First-principles data

GGA-PBE gives a neutral N-site vacancy (next to 6 Sc) in tetragonal Sc3Y2N5 (#139) (50-atom supercell, referenced to the pure elements) an E_form of 2.93 eV. GGA-PBE gives neutral H in an interstitial position in dhcp aluminum (48-atom supercell, referenced to the pure elements) an E_form of 0.66 eV. DFT-LDA gives a neutral C-site vacancy (next to 6 Ta) in trigonal ZrTa2C3 (#164) (24-atom supercell, referenced to the pure elements) (remark: doubtful: it includes the strain energy of another functional's geometry) an E_form of 0.98 eV. MACE-MPA-0+D3(BJ) (machine-learned potential) gives a neutral I self-interstitial in trigonal MgI2O6 (#143) (27-atom supercell, referenced to the pure elements) an E_form of 2.83 eV. r2SCAN meta-GGA gives neutral Al on the Ru site in tetragonal RuAl2 (#139) (27-atom host supercell, Al-rich regime) an E_form of 0.66 eV. GGA-PBEsol gives neutral Ir on the Li site (site 1 of 2) in rhombohedral Li2IrReO6 (#146) (40-atom supercell, referenced to the pure elements) (remark: doubtful) an E_form of 5.14 eV. r2SCAN meta-GGA gives a neutral As-site vacancy in rock salt aluminum arsenide (#225) (54-atom host supercell, Al-rich regime) (remark: doubtful) an E_form of 0.60 eV. DFT-LDA gives a neutral Co-on-Si antisite in MnFeCoSi (F-43m) (32-atom cell, from the pure elements) an E_form of 1.96 eV. DFT-LDA gives a neutral Hf-site vacancy (site 1 of 3) in triclinic ordered Hf0.75Zr0.25O2 (#1) (24-atom supercell, referenced to the pure elements) (remark: doubtful: it includes the strain energy of another functional's geometry) an E_form of 17.20 eV. r²SCAN+rVV10 predicts that a neutral S vacancy in Pb3S2Se (Immm) (30-atom cell, from the pure elements) (remark: doubtful: it includes the strain energy of another functional's geometry) has an E_form of 2.37 eV. rSCAN gives a neutral Se-site vacancy in orthorhombic SnPb3SSe2Te (#47) (32-atom supercell, referenced to the pure elements) (remark: doubtful: it includes the strain energy of another functional's geometry) an E_form of 2.29 eV. MACE-MPA-0 (machine-learned potential) predicts that a neutral N-site vacancy in α-gallium nitride (36-atom host supercell, N-rich regime) has an E_form of 3.58 eV. DFT-LDA gives neutral Cu in an interstitial position in rhombohedral NaLaOSe (#160) (28-atom supercell, referenced to the pure elements) (remark: doubtful: it includes the strain energy of another functional's geometry) an E_form of 2.04 eV. PET-OMat-S+D3(BJ) (machine-learned potential) gives neutral H in an interstitial position in hexagonal ordered In0.5Ga0.5S (#187) (32-atom supercell, referenced to the pure elements) an E_form of 0.64 eV. GGA-PBE gives neutral Zr on the Co site in cubic Zr4Co4BiSb3 (#215) (24-atom supercell, referenced to the pure elements) an E_form of 5.77 eV. GGA-PBE predicts that neutral Cu in an interstitial position in thallium indium disulfide-II (28-atom supercell, referenced to the pure elements) (remark: doubtful: it includes the strain energy of another functional's geometry) has an E_form of 1.76 eV. GGA-PBE gives a neutral As self-interstitial in rhombohedral ordered In0.75Al0.25As (#160) (32-atom supercell, referenced to the pure elements) an E_form of 2.27 eV. r2SCAN meta-GGA gives a neutral Si vacancy in NiSi (Pmmn) (32-atom cell, Ni-rich) an E_form of 0.27 eV. PET-MAD-S 1.6 (machine-learned potential) predicts that a neutral Ca vacancy in antiperovskite Ca3SnO (Pm-3m) (35-atom cell, from the pure elements) has an E_form of 2.16 eV. PET-OMat-S (machine-learned potential) gives a neutral Se vacancy (site 1 of 3) in SnPt2Se6 (P-3m1) (36-atom cell, from the pure elements) (remark: doubtful: it includes the strain energy of another functional's geometry) an E_form of 1.73 eV. GGA-PBEsol gives a neutral Sn-site vacancy in half-Heusler titanium nickel tin (#216) (24-atom supercell, referenced to the pure elements) an E_form of 4.87 eV. PET-MAD-S 1.6 (machine-learned potential) gives a neutral Se-site vacancy (next to 1 Cd and 3 Hg) in trigonal Cd2HgZnSe4 (#156) (32-atom supercell, referenced to the pure elements) an E_form of 1.65 eV. GGA-PBE predicts that a neutral As-site vacancy (5-fold site) in monoclinic tantalum diarsenide (#12) (-0.8% biaxial (010) strain, 36-atom supercell, As-rich conditions) (remark: doubtful: it includes the strain energy of another functional's geometry) has an E_form of 2.77 eV. SevenNet-0 (machine-learned potential) gives a neutral Pb-site vacancy in tetragonal PbTiO2S (#99) (30-atom supercell, referenced to the pure elements) an E_form of 1.18 eV.